{"compound": "BaIn2P2", "space_group": "P63/mmc", "system": "(0001) surface, ending in In over P, from the bulk band edges", "method": "HSE06", "E_vac − E_VBM [eV]": 4.50}
{"compound": "γ-BiB₃O₆", "system": "point defect V(O), 4e (0.19, 0.53, 0.32)", "method": "HSE06", "remark": "further charges may be stable", "(+2/0) transition level above the valence band [eV]": 3.63, "(+2/0) transition level below the conduction band [eV]": 1.30}
{"compound": "eta-Ti3N2", "space_group": "R-3m", "method": "r²SCAN", "nearest-neighbour bond length d(Ti–N) [Å]": 2.08}
{"compound": "Sr2Ti2As2OF2", "space_group": "I4/mmm", "system": "(101) surface, ending in As over Ti and, on the other side, ending in F over Sr", "method": "r²SCAN", "surface energy averaged over both terminations [J m⁻²]": 1.10, "mean direction-averaged surface stress (tensile positive) [N/m]": 0.5}